Relaxed structures from a DFT study of these cases:
- a Si vacancy with added H near the interface of HfO2/SiO2 on Si0.75Ge0.25(001) strained to Si
- a Si vacancy near the interface of HfO2/SiO2 on Si0.75Ge0.25(001) strained to Si

They can include metastable forms and reference structures, such as a clean host or a free molecule. Learned potentials proposed many of the starting structures, and made any amorphous part.

A periodic cell (Ge22H4Hf33O130Si99, charge +3, net moment 1 μB), relaxed in r2SCAN:
288
Lattice="10.8885 0 0 0 10.8885 0 1.0626 -0.3853 38.1647" pbc="T T T"
O 2.802 2.776 0.157
Si 4.013 3.868 0.199
O 8.28 8.144 0.207
Si 9.446 9.275 0.175
Si 1.55 1.758 0.3
Si 1.963 7.046 0.255
Si 4.038 9.399 0.257
Si 7.179 6.975 0.373
Si 7.463 1.801 0.45
Si 9.108 3.575 0.454
Si 0.214 8.136 1.508
Ge 2.788 0.056 1.562
Si 8.472 0.058 1.645
Si 5.641 2.777 1.617
Ge 5.55 8.182 1.644
Si 3.025 5.506 1.652
Ge 10.9 2.756 1.783
Ge 8.271 5.373 1.753
Si 4.245 1.384 2.93
Si 9.767 6.792 2.945
Ge 1.511 4.209 2.982
Si 1.471 9.524 2.976
Ge 6.977 9.615 2.96
Si 6.868 4.09 3.143
Si 4.286 6.809 3.111
Si 9.712 1.297 3.187
Si 5.564 0.047 4.395
Ge 2.866 2.728 4.4
Si 2.863 8.204 4.385
Ge 8.356 8.152 4.382
Si 8.289 2.714 4.451
Si 0.139 5.49 4.458
Si 5.598 5.472 4.528
Si 0.205 10.841 4.488
Si 1.513 6.847 5.748
Si 1.5 1.365 5.846
Si 6.927 1.362 5.77
Si 4.215 4.094 5.789
Si 9.666 4.09 5.801
Si 6.982 6.823 5.848
Si 9.688 9.524 5.791
Si 4.226 9.561 5.774
Si 2.908 0.043 7.196
Ge 8.299 -0.001 7.181
Ge 5.56 2.706 7.181
Si 10.977 2.717 7.225
Ge 2.848 5.461 7.168
Si 8.347 5.453 7.214
Ge 11.014 8.138 7.189
Si 5.605 8.22 7.18
Si 1.465 4.098 8.539
Si 4.258 6.826 8.509
Si 4.245 1.358 8.618
Si 9.586 1.372 8.641
Ge 6.952 4.08 8.59
Si 9.661 6.8 8.615
Si 6.951 9.55 8.606
Ge 1.497 9.571 8.551
Si 2.882 2.796 9.893
Si 5.598 5.496 9.925
Ge 2.882 8.132 9.934
Si 5.621 0.017 10.013
Si 10.974 0.005 9.953
Si 11.014 5.413 9.953
Si 8.316 8.198 9.973
Ge 8.124 2.627 10.178
Si 1.528 1.384 11.14
Si 4.204 4.203 11.242
Si 9.652 4.049 11.295
Si 1.491 6.781 11.303
Si 6.955 6.822 11.297
Si 4.3 9.483 11.258
Si 9.633 9.559 11.396
Si 6.66 1.248 11.782
Ge 2.987 0.109 12.48
Ge 11.054 2.652 12.573
Si 2.942 5.543 12.692
Ge 8.382 5.498 12.661
Si 11.094 8.194 12.68
Ge 5.653 8.171 12.755
Si 8.296 -0.074 12.955
Si 4.625 1.303 13.768
Si 1.646 9.612 13.837
Ge 1.633 4.029 13.873
Si 9.784 1.349 14.115
Si 9.868 6.776 14.08
Si 4.139 6.97 14.174
Ge 7.019 9.363 14.439
Si 7.307 4.539 14.551
Si 2.909 2.501 15.101
Si 0.655 0.236 15.277
Si 11.097 5.186 15.306
Si 5.067 10.432 15.344
Si 3.222 8.834 15.37
O 1.897 1.283 15.504
Si 8.87 2.998 15.489
Si 5.571 5.701 15.486
O 7.236 6.22 15.542
Si 8.283 7.61 15.591
O 10.06 4.048 15.924
H 0.988 5.895 16.339
O 3.221 3.246 16.507
H 5.269 0.104 16.709
O 8.276 2.163 16.738
O 11.273 10.402 16.711
O 2.448 8.695 16.818
O 5.075 5.586 17
O 8.738 7.803 17.133
Si 1.249 9.408 17.699
O 6.592 3.68 17.895
Si 2.683 3.282 18.068
O 10.166 5.852 18.145
Si 7.904 2.756 18.222
O 1.17 3.915 18.175
O 11.109 8.29 18.224
Si 5.37 4.661 18.324
Si 9.769 7.404 18.369
O 2.718 1.78 18.621
O 9.306 3.451 18.678
O 3.916 4.093 18.767
Si 10.621 4.435 18.832
O 1.923 10.208 18.913
O 7.35 1.619 19.188
O 5.981 5.559 19.494
Si 2.103 0.74 19.702
O 9.013 7.665 19.782
O 0.63 1.332 20.057
O 6.701 10.097 20.128
Si 7.55 0.577 20.422
O 10.847 4.697 20.386
O 9.166 0.34 20.473
O 2.997 0.588 21.019
Si 6.442 5.189 21.015
Si 10.412 1.065 21.191
O 7.893 4.531 21.21
Si 9.236 7.987 21.378
Hf 6.038 8.83 21.489
O 5.339 4.148 21.618
O 10.43 8.948 21.644
O 6.442 6.675 21.676
O 7.152 1.192 21.843
O 3.309 5.753 21.805
O 10.052 2.435 22.047
Hf 9.776 4.479 21.997
O 4.189 8.23 21.997
O 9.367 6.589 22.239
O 7.913 8.593 22.2
O 2.899 3.137 22.32
O 1.592 7.693 22.273
Si 3.932 4.364 22.36
O 11.015 0.27 22.467
Si 3.058 7.186 22.504
O 5.411 10.296 22.739
Hf 3.194 1.039 22.956
Hf 0.722 9.225 23.241
O 11.336 4.827 23.296
O 2.603 9.956 23.418
Hf 7.621 6.659 23.507
Hf 6.613 0.849 23.727
O 4.942 1.969 23.753
O 1.609 1.807 23.86
O 3.868 4.606 24.011
O 6.508 5.027 23.969
Hf 10.456 1.531 24.107
O 8.898 4.867 24.092
O 8.436 1.989 24.173
O 3.383 7.217 24.181
O 5.913 7.636 24.185
Hf 1.876 3.822 24.328
Hf 4.456 9.201 24.286
O 11.498 7.823 24.782
Hf 10.462 6.032 24.894
O 10.662 10.594 24.873
O 8.771 7.463 24.951
Hf 5.069 5.935 25.134
O 6.236 10.147 25.058
O 3.732 0.34 25.195
Hf 7.534 3.614 25.167
O 11.024 3.073 25.399
O 1.408 5.476 25.623
O 6.61 1.672 25.72
Hf 4.571 2.208 25.886
O 2.738 3.003 26.047
O 5.614 4.019 26.073
Hf 2.177 7.318 26.153
O 3.734 8.775 26.179
O 6.724 6.272 26.471
O 3.785 6.03 26.656
O 8.621 9.766 26.678
O 9.813 5.987 26.764
Hf 6.837 -0.257 26.926
Hf 8.317 7.586 26.944
Hf 10.539 10.421 26.926
O 1.468 0.775 26.998
O 1.291 9.113 27.011
Hf 3.032 10.476 27.047
O 8.015 3.754 27.063
O 9.937 1.453 27.176
Hf 0.946 2.713 27.297
O 4.702 0.88 27.505
O 6.519 8.797 27.716
Hf 6.521 4.91 28.037
O 1.949 6.892 28.215
O 9.985 7.932 28.18
O 7.279 1.118 28.358
O 10.402 3.902 28.362
Hf 8.886 2.486 28.524
O 2.252 3.776 28.469
O 4.914 3.647 28.583
Hf 3.383 5.462 28.629
O 8.036 6.16 28.701
Hf 9.966 5.844 28.897
O 5.23 6.371 29
O 2.776 9.708 29.006
O 10.631 10.326 29.017
Hf 0.845 8.505 29.117
Hf 5.603 1.87 29.345
O 0.925 1.855 29.504
Hf 5.773 8.309 29.536
O 7.298 3.455 29.554
O 5.406 10.457 29.802
O 3.737 1.494 30.059
Hf 2.359 2.954 30.343
O 11.074 6.932 30.276
O 9.275 1.869 30.432
O 2.907 5.108 30.527
O 7.385 8.185 30.524
Hf 10.898 0.479 30.725
Hf 3.605 10.345 30.655
O 9.53 4.653 30.897
O 4.404 8.451 31.047
O 0.931 9.355 31.033
O 5.857 2.483 31.395
Hf 7.927 3.226 31.531
O 1.948 0.85 31.757
O 1.056 3.684 31.802
Si 10.576 4.496 32.104
Si 7.705 8.397 32.089
O 3.5 3.374 32.221
O 7.072 4.91 32.232
Hf 11.154 7.857 32.261
O 9.882 0.073 32.43
O 2.383 7.208 32.419
O 9.164 7.84 32.381
O 7.449 9.946 32.463
Hf 2.509 5.179 32.58
Si 4.828 2.592 32.654
O 7.813 1.706 32.811
O 11.225 5.806 32.78
O 6.494 7.581 32.91
O 3.222 9.832 32.862
Si 8.407 0.234 33.059
Si 2.75 0.467 33.135
O 4.256 1.126 33.082
O 4.713 5.931 33.089
Hf 4.053 7.946 33.089
O 9.762 3.574 33.216
Si 6.361 5.928 33.222
O 5.425 3.321 34.001
O 11.204 8.698 34.087
O 1.917 0.771 34.461
O 2.416 5.165 34.567
O 8.26 0.043 34.696
O 7.165 5.826 34.655
Si 9.965 3.421 34.857
O 3.416 7.588 34.983
O 11.488 2.881 35.239
O 8.791 2.491 35.45
O 9.623 4.892 35.436
O 9.252 7.451 35.43
O 3.472 2.529 35.529
Si 5.096 2.784 35.502
Si 10.757 8.111 35.495
Si 1.936 1.957 35.557
Si 8.475 6.04 35.581
Si 2.43 6.426 35.56
Si 7.791 1.225 35.675
O 6.18 1.564 35.677
O 11.824 6.971 35.925
O 5.416 3.773 36.788
O 10.783 9.194 36.77
O 1.819 1.269 37.044
O 2.838 5.834 37.053
O 7.855 5.965 37.107
O 8.082 0.744 37.205
H 5.748 9.593 37.221
H 10.715 3.671 37.339
O 3.984 7.911 38.003

A periodic cell (Ge22H4Hf33O130Si99, net moment 2 μB), relaxed in r2SCAN:
288
Lattice="10.8885 0 0 0 10.8885 0 1.0626 -0.3853 38.1647" pbc="T T T"
O 2.794 2.775 0.089
O 8.261 8.146 0.136
Si 4.005 3.866 0.234
Si 9.434 9.273 0.21
Si 1.55 1.754 0.334
Si 1.951 7.058 0.304
Si 4.017 9.396 0.297
Si 7.161 6.985 0.406
Si 7.453 1.804 0.502
Si 9.089 3.575 0.503
Si 0.191 8.136 1.514
Ge 2.773 0.063 1.558
Si 8.465 0.051 1.648
Si 5.621 2.775 1.623
Ge 5.537 8.179 1.636
Ge 8.248 5.395 1.749
Si 3.02 5.507 1.652
Ge 10.905 2.753 1.772
Si 4.229 1.385 2.958
Ge 1.5 4.214 3.008
Si 9.749 6.795 2.98
Si 1.461 9.527 2.982
Ge 6.963 9.615 2.98
Si 6.855 4.098 3.147
Si 4.281 6.81 3.121
Si 9.711 1.298 3.186
Si 5.556 0.05 4.381
Ge 2.856 2.736 4.386
Si 8.283 2.716 4.437
Si 0.14 5.506 4.448
Si 2.855 8.205 4.378
Ge 8.339 8.162 4.37
Si 0.195 -0.044 4.487
Si 5.588 5.476 4.533
Si 1.497 1.372 5.842
Si 6.918 1.369 5.769
Si 4.197 4.101 5.8
Si 9.661 4.1 5.791
Si 1.507 6.856 5.76
Si 9.677 9.524 5.795
Si 4.221 9.565 5.771
Si 6.975 6.835 5.851
Si 2.903 0.049 7.181
Ge 8.29 0.006 7.169
Ge 5.556 2.717 7.164
Si 10.973 2.727 7.204
Ge 2.835 5.475 7.165
Si 8.345 5.467 7.198
Ge 11.008 8.146 7.181
Si 5.591 8.226 7.175
Si 1.453 4.103 8.54
Si 4.243 6.841 8.52
Ge 1.495 9.579 8.549
Si 4.24 1.366 8.603
Si 9.592 1.379 8.622
Ge 6.941 4.107 8.578
Si 9.663 6.802 8.614
Si 6.95 9.547 8.601
Si 10.971 0.015 9.935
Si 2.877 2.801 9.877
Si 5.576 5.51 9.917
Ge 2.876 8.155 9.947
Si 5.623 0.035 9.995
Si 11.009 5.422 9.963
Si 8.308 8.184 9.971
Ge 8.139 2.659 10.129
Si 1.527 1.388 11.132
Si 4.217 4.178 11.246
Si 9.622 4.082 11.313
Si 1.488 6.789 11.321
Si 6.946 6.808 11.307
Si 4.309 9.512 11.27
Si 9.633 9.563 11.371
Si 6.687 1.321 11.703
Ge 2.981 0.128 12.492
Ge 11.044 2.66 12.546
Ge 8.256 5.418 12.73
Si 2.963 5.545 12.701
Si 11.048 8.175 12.697
Ge 5.67 8.197 12.752
Si 8.299 -0.012 12.883
Si 4.619 1.378 13.778
Si 1.671 9.562 13.834
Ge 1.589 4.052 13.868
Si 9.817 1.317 14.098
Si 9.726 6.792 14.077
Si 6.967 4.03 14.242
Si 4.249 6.9 14.185
Ge 7.054 9.479 14.391
Si 2.86 2.503 15.085
Si 10.954 5.183 15.237
Si 0.672 0.185 15.26
Si 3.294 8.781 15.326
Si 5.06 10.469 15.301
Si 8.752 2.948 15.362
O 1.863 1.282 15.532
Si 5.831 5.729 15.469
Si 8.26 7.778 15.643
O 9.869 4.077 15.841
O 7.061 6.711 15.918
H 0.835 5.842 16.314
O 3.179 3.238 16.507
H 5.248 0.093 16.692
O 8.242 2.148 16.696
O 11.316 10.35 16.721
O 2.533 8.677 16.81
O 5.095 5.411 16.889
O 8.924 8.032 17.127
Si 1.339 9.383 17.677
Si 2.657 3.312 18.045
O 6.547 3.577 18.006
Si 7.91 2.715 18.174
O 1.134 3.93 18.17
O 10.123 5.891 18.165
Si 5.345 4.628 18.27
O 11.255 8.263 18.323
Si 9.844 7.478 18.351
O 2.709 1.829 18.659
O 9.287 3.455 18.66
O 3.873 4.132 18.77
Si 10.584 4.456 18.789
O 2.009 10.213 18.894
O 7.459 1.536 19.159
O 5.954 5.55 19.455
Si 2.116 0.739 19.678
O 9.07 7.719 19.785
O 0.621 1.28 20.048
O 6.708 10.074 20.143
Si 7.572 0.549 20.42
O 10.814 4.688 20.365
O 9.173 0.265 20.574
O 2.99 0.598 21.025
Si 6.417 5.176 20.963
Si 10.434 1.034 21.204
O 7.871 4.532 21.223
Si 9.239 7.981 21.38
Hf 6.033 8.798 21.468
O 5.321 4.143 21.607
O 6.413 6.652 21.661
O 10.398 8.955 21.746
O 7.13 1.196 21.824
O 3.291 5.753 21.819
Hf 9.767 4.462 21.962
O 4.18 8.228 22.036
O 10.062 2.412 22.054
O 9.366 6.571 22.233
O 7.893 8.556 22.201
O 2.879 3.141 22.329
O 1.582 7.692 22.304
Si 3.922 4.36 22.354
O 11.083 0.279 22.487
Si 3.046 7.181 22.523
O 5.431 10.269 22.737
Hf 3.177 1.036 22.945
O 11.321 4.808 23.298
Hf 0.726 9.23 23.28
O 2.618 9.954 23.438
Hf 7.612 6.625 23.48
Hf 6.608 0.842 23.704
O 4.931 1.951 23.743
O 1.618 1.811 23.893
O 3.867 4.597 24.011
O 6.497 5.004 23.979
Hf 10.461 1.537 24.107
O 8.888 4.855 24.1
O 8.436 1.976 24.172
O 3.374 7.204 24.2
O 5.91 7.609 24.191
Hf 1.873 3.824 24.332
Hf 4.466 9.187 24.281
O 11.486 7.823 24.812
Hf 10.451 6.026 24.886
O 8.75 7.443 24.94
O 10.658 10.599 24.886
Hf 5.066 5.922 25.142
O 6.239 10.14 25.057
O 3.736 0.335 25.217
Hf 7.532 3.602 25.17
O 11.02 3.068 25.413
O 1.401 5.475 25.622
O 6.605 1.666 25.71
Hf 4.564 2.195 25.881
O 2.739 3.006 26.059
O 5.612 4.008 26.088
Hf 2.177 7.312 26.167
O 3.734 8.768 26.184
O 6.715 6.271 26.484
O 3.779 6.018 26.664
O 8.622 9.761 26.678
O 9.808 5.988 26.761
Hf 6.84 -0.252 26.921
Hf 8.317 7.578 26.937
Hf 10.54 10.417 26.942
O 1.472 0.77 27.005
O 1.297 9.114 27.024
O 8.014 3.753 27.066
Hf 3.038 10.469 27.059
O 9.938 1.448 27.192
Hf 0.951 2.708 27.311
O 4.707 0.885 27.513
O 6.51 8.812 27.72
Hf 6.522 4.908 28.047
O 1.958 6.896 28.226
O 9.989 7.935 28.177
O 7.279 1.125 28.356
O 10.404 3.907 28.36
Hf 8.89 2.489 28.537
O 2.252 3.78 28.476
O 4.915 3.661 28.605
Hf 3.391 5.46 28.648
O 8.038 6.164 28.702
Hf 9.969 5.847 28.907
O 5.235 6.38 29.006
O 2.782 9.714 29.024
O 10.631 10.326 29.027
Hf 0.845 8.504 29.135
Hf 5.605 1.873 29.362
O 0.926 1.858 29.504
Hf 5.767 8.321 29.546
O 7.305 3.46 29.56
O 5.416 10.481 29.822
O 3.733 1.503 30.052
O 11.077 6.93 30.272
O 9.283 1.874 30.433
Hf 2.356 2.961 30.358
O 2.907 5.106 30.535
O 7.381 8.193 30.525
Hf 10.9 0.481 30.741
Hf 3.613 10.358 30.678
O 9.536 4.661 30.891
O 4.405 8.465 31.049
O 0.918 9.355 31.045
O 5.848 2.502 31.398
Hf 7.928 3.237 31.552
O 1.946 0.851 31.755
O 1.05 3.683 31.808
Si 10.571 4.499 32.112
Si 7.706 8.393 32.095
O 3.495 3.373 32.227
O 7.065 4.92 32.225
Hf 11.158 7.864 32.3
O 9.877 0.083 32.433
O 2.385 7.208 32.417
O 9.166 7.829 32.359
O 7.459 9.941 32.468
Hf 2.508 5.179 32.612
Si 4.826 2.596 32.671
O 7.802 1.696 32.782
O 11.228 5.808 32.78
O 6.492 7.581 32.91
O 3.206 9.832 32.859
O 4.256 1.112 33.042
Si 8.404 0.236 33.077
Si 2.742 0.47 33.145
O 4.712 5.936 33.089
Hf 4.045 7.945 33.119
O 9.743 3.582 33.208
Si 6.361 5.928 33.239
O 5.423 3.318 34.008
O 11.177 8.717 34.093
O 1.907 0.775 34.457
O 2.426 5.181 34.576
O 8.249 0.056 34.702
O 7.164 5.825 34.656
Si 9.957 3.427 34.872
O 3.403 7.591 34.976
O 11.484 2.879 35.21
O 8.764 2.499 35.41
O 9.617 4.905 35.416
O 9.236 7.458 35.398
O 3.463 2.532 35.483
Si 5.089 2.789 35.533
Si 10.735 8.128 35.522
Si 1.93 1.954 35.582
Si 8.465 6.049 35.614
Si 2.42 6.431 35.598
Si 7.782 1.231 35.709
O 6.169 1.557 35.659
O 11.801 6.965 35.875
O 5.413 3.777 36.793
O 10.784 9.195 36.779
O 1.822 1.262 37.043
O 2.815 5.855 37.072
O 7.843 5.97 37.113
O 8.092 0.769 37.217
H 10.645 3.622 37.346
H 5.73 9.587 37.255
O 3.96 7.918 37.988

A periodic cell (Ge22H4Hf33O130Si99, charge -1, net moment 1 μB), relaxed in r2SCAN:
288
Lattice="10.8885 0 0 0 10.8885 0 1.0626 -0.3853 38.1647" pbc="T T T"
O 2.848 2.756 0.051
O 8.32 8.123 0.102
Si 4.053 3.854 0.226
Si 9.48 9.264 0.204
Si 1.601 1.742 0.328
Si 2.003 7.053 0.298
Si 4.075 9.382 0.275
Si 7.211 6.975 0.403
Si 7.503 1.792 0.491
Si 9.142 3.561 0.483
Ge 2.835 0.049 1.539
Si 0.248 8.132 1.501
Si 8.515 0.042 1.639
Si 5.679 2.764 1.611
Si 3.073 5.498 1.638
Ge 5.595 8.179 1.627
Ge 8.308 5.381 1.732
Ge 0.071 2.749 1.76
Si 4.296 1.368 2.944
Ge 1.559 4.204 2.998
Si 9.813 6.78 2.962
Si 1.527 9.516 2.97
Ge 7.024 9.606 2.978
Si 6.92 4.083 3.137
Si 4.341 6.802 3.106
Si 9.772 1.286 3.175
Si 5.616 0.035 4.381
Ge 2.927 2.728 4.362
Si 8.352 2.707 4.433
Si 0.207 5.502 4.439
Ge 8.407 8.145 4.351
Si 2.915 8.191 4.372
Si 5.653 5.47 4.511
Si 0.268 10.837 4.469
Si 1.586 1.362 5.816
Si 6.981 1.362 5.759
Si 4.25 4.11 5.777
Si 9.744 4.094 5.788
Si 1.571 6.847 5.767
Si 7.044 6.819 5.83
Si 4.283 9.537 5.775
Si 9.757 9.503 5.768
Ge 8.382 -0.013 7.123
Ge 5.611 2.739 7.129
Si 2.97 0.037 7.177
Si 0.203 2.72 7.178
Ge 2.904 5.475 7.182
Si 8.411 5.464 7.181
Ge 11.078 8.14 7.19
Si 5.659 8.185 7.172
Si 9.687 1.398 8.542
Si 7.003 9.553 8.547
Si 4.332 1.357 8.573
Si 1.545 4.092 8.573
Ge 7.045 4.072 8.55
Si 4.323 6.809 8.567
Si 9.724 6.794 8.619
Ge 1.569 9.568 8.57
Si 11.003 0.022 9.915
Si 5.893 0.211 9.921
Si 2.982 2.762 9.903
Si 5.659 5.429 9.944
Si 8.344 8.203 9.946
Ge 8.042 2.388 10.029
Si 11.041 5.385 9.98
Ge 3.012 8.212 9.99
Si 1.561 1.382 11.138
Si 9.558 3.962 11.197
Si 4.503 9.675 11.23
Si 1.558 6.793 11.304
Si 6.987 6.82 11.293
Si 4.451 3.966 11.367
Si 9.557 9.672 11.37
Ge 3.001 0.099 12.498
Ge 11.016 2.643 12.512
Ge 8.336 5.421 12.665
Si 3.026 5.462 12.681
Ge 5.694 8.221 12.733
Si 11.04 8.222 12.668
Si 8.096 0.196 12.849
Si 5.905 2.487 12.806
Ge 1.548 4.053 13.845
Si 1.654 9.581 13.845
Si 9.736 6.827 14.05
Si 4.329 1.3 14.099
Si 9.751 1.315 14.067
Si 4.245 6.891 14.145
Si 7.012 4.059 14.175
Ge 7.023 9.542 14.378
Si 2.642 2.491 15.205
Si 10.951 5.226 15.226
Si 0.555 0.164 15.276
Si 8.772 2.992 15.349
Si 3.232 8.716 15.34
Si 5.847 5.739 15.427
Si 5.011 10.359 15.444
Si 8.249 7.815 15.615
O 1.579 1.361 15.739
O 9.874 4.121 15.861
O 7.064 6.729 15.897
H 0.843 5.853 16.317
O 3.057 3.302 16.558
O 8.227 2.203 16.686
O 11.193 10.233 16.691
O 2.443 8.59 16.818
H 5.213 -0.121 16.867
O 5.117 5.393 16.855
O 8.895 8.053 17.124
Si 1.268 9.343 17.661
Si 2.605 3.367 18.102
O 6.499 3.556 18.064
Si 7.882 2.718 18.17
O 1.084 3.965 18.248
O 10.049 5.904 18.176
Si 5.322 4.646 18.258
Si 9.783 7.491 18.358
O 11.203 8.261 18.404
O 2.694 1.888 18.732
O 9.241 3.462 18.703
O 3.841 4.196 18.785
Si 10.521 4.484 18.81
O 1.97 10.245 18.819
O 7.459 1.502 19.131
O 5.938 5.577 19.443
Si 2.072 0.738 19.656
O 8.995 7.722 19.797
O 0.57 1.258 20.034
O 6.671 10.063 20.139
Si 7.538 0.539 20.406
O 10.75 4.737 20.388
O 9.13 0.239 20.605
Si 6.382 5.178 20.947
O 2.927 0.555 21.018
Si 10.399 1.017 21.201
O 7.828 4.527 21.234
Si 9.192 7.974 21.385
Hf 6 8.783 21.454
O 5.284 4.143 21.586
O 6.376 6.645 21.667
O 7.077 1.2 21.802
O 3.249 5.742 21.816
O 10.354 8.941 21.761
Hf 9.719 4.45 21.97
O 4.149 8.215 22.046
O 10.036 2.4 22.051
O 9.324 6.565 22.245
O 7.848 8.552 22.214
O 2.849 3.126 22.313
Si 3.887 4.348 22.337
O 1.548 7.684 22.304
O 11.06 0.268 22.484
Si 3.011 7.168 22.524
O 5.396 10.256 22.726
Hf 3.144 1.016 22.922
O 11.288 4.794 23.301
Hf 0.694 9.221 23.279
O 2.588 9.941 23.441
Hf 7.576 6.613 23.483
Hf 6.578 0.83 23.682
O 4.898 1.934 23.73
O 1.595 1.797 23.886
O 3.838 4.58 23.998
O 6.465 4.984 23.974
Hf 10.437 1.525 24.101
O 8.856 4.845 24.109
O 8.41 1.962 24.159
O 3.341 7.186 24.2
O 5.876 7.591 24.202
Hf 1.845 3.81 24.323
Hf 4.44 9.173 24.274
O 11.459 7.813 24.814
Hf 10.425 6.017 24.88
O 8.723 7.434 24.94
O 10.634 10.587 24.883
O 6.221 10.126 25.042
Hf 5.036 5.9 25.137
O 3.718 0.313 25.215
Hf 7.502 3.586 25.163
O 10.999 3.05 25.409
O 1.375 5.462 25.617
O 6.578 1.651 25.694
Hf 4.538 2.175 25.866
O 2.716 2.993 26.05
O 5.585 3.989 26.085
Hf 2.153 7.297 26.161
O 3.713 8.751 26.18
O 6.696 6.251 26.477
O 3.755 6.001 26.659
O 8.602 9.751 26.674
O 9.788 5.978 26.758
Hf 6.818 -0.263 26.905
Hf 8.296 7.565 26.933
Hf 10.521 10.401 26.939
O 1.456 0.754 26.999
O 1.279 9.1 27.02
O 7.994 3.737 27.057
Hf 3.021 10.452 27.056
O 9.924 1.432 27.187
Hf 0.939 2.694 27.307
O 4.691 0.872 27.504
O 6.49 8.8 27.707
Hf 6.508 4.894 28.044
O 1.943 6.885 28.222
O 9.97 7.926 28.171
O 7.265 1.115 28.34
O 10.389 3.894 28.349
Hf 8.876 2.476 28.529
O 2.239 3.771 28.468
O 4.902 3.653 28.611
Hf 3.377 5.451 28.646
O 8.021 6.152 28.698
Hf 9.954 5.835 28.902
O 5.222 6.371 28.997
O 2.77 9.701 29.02
O 10.618 10.314 29.023
Hf 0.83 8.491 29.13
Hf 5.596 1.861 29.356
O 0.922 1.847 29.495
Hf 5.761 8.31 29.539
O 7.298 3.45 29.553
O 5.41 10.469 29.813
O 3.725 1.489 30.041
O 11.068 6.915 30.261
O 9.278 1.861 30.421
Hf 2.354 2.95 30.35
O 2.9 5.092 30.53
O 7.378 8.184 30.514
Hf 10.898 0.469 30.735
Hf 3.606 10.345 30.673
O 9.536 4.647 30.88
O 4.399 8.452 31.036
O 0.911 9.34 31.037
O 5.846 2.488 31.386
Hf 7.926 3.225 31.547
O 1.943 0.835 31.747
O 1.049 3.666 31.8
Si 10.57 4.482 32.103
Si 7.707 8.381 32.084
O 3.497 3.359 32.218
O 7.067 4.911 32.214
O 9.167 7.818 32.344
Hf 11.16 7.849 32.299
O 9.876 0.074 32.423
O 2.388 7.191 32.407
O 7.46 9.929 32.455
Hf 2.508 5.162 32.613
Si 4.828 2.581 32.664
O 7.798 1.68 32.767
O 11.229 5.791 32.769
O 3.205 9.816 32.846
O 6.494 7.57 32.899
O 4.258 1.092 33.019
Si 8.403 0.224 33.071
Si 2.743 0.455 33.138
O 4.718 5.922 33.083
Hf 4.047 7.929 33.114
O 9.743 3.565 33.196
Si 6.368 5.916 33.236
O 5.437 3.3 33.993
O 11.185 8.706 34.081
O 1.918 0.761 34.452
O 2.436 5.172 34.569
O 7.178 5.817 34.645
O 8.254 0.042 34.69
Si 9.969 3.412 34.865
O 3.407 7.582 34.961
O 11.499 2.864 35.185
O 8.774 2.482 35.39
O 9.629 4.895 35.395
O 9.25 7.449 35.375
O 3.479 2.525 35.455
Si 5.107 2.778 35.528
Si 10.747 8.121 35.517
O 6.183 1.54 35.645
Si 1.948 1.944 35.578
Si 8.481 6.041 35.61
Si 2.43 6.421 35.599
Si 7.795 1.215 35.708
O 11.808 6.949 35.854
O 5.446 3.772 36.772
O 10.814 9.191 36.761
O 1.856 1.255 37.035
O 2.837 5.851 37.062
O 7.87 5.964 37.106
O 8.121 0.754 37.206
H 5.783 9.566 37.225
H 10.69 3.604 37.32
O 4.025 7.896 37.956
